[HSE06] ordered GaSe0.5S0.5, neutral S-on-Se antisite in a sheet, 48-atom cell: conduction band minimum below the vacuum level = 3.40 eV
[HSE06@PBE] orthorhombic SnGe2C3(010) surface in Imm2, orthorhombic, 10.0 Å film, hydrogen-capped: computed electronic band gap = 2.78 eV
[PBEsol] Pd, (10-10) slab, about 9 Å thick: electronic DOS in a window of about ±0.2 eV centered on the Fermi energy = 1.663 states/eV per atom
[HSE06] tetragonal ZrHfGe2O8 in I-4m2, tetragonal: computed electronic band gap = 5.82 eV
[HSE06@PBE] α-LiGaO2 in R-3m, (11-20) surface, 4.4 Å film: VBM depth below vacuum = 6.81 eV
[HSE06] trigonal gallium aluminum antimonide GaAl2Sb3(11-20) surface in P3m1, trigonal, 10.9 Å film: computed electronic band gap = 0.99 eV
[PBE] monoclinic AlGa2In2SbAs4 in Cm, monoclinic: theoretical density = 5.002 g/cm^3, average nearest-neighbor distance = 2.543 Å, a = 14.11 Å, lattice parameter b = 4.251 Å, cell parameter along the c axis = 10.38 Å, lattice angle β of the conventional cell = 119.3 degrees
[PBE] C15 Cr2Nb, neutral Cr vacancy, 24-atom cell (remark: doubtful): electronic DOS in a window of about ±0.4 eV centered on the Fermi energy = 1.054 states/eV per atom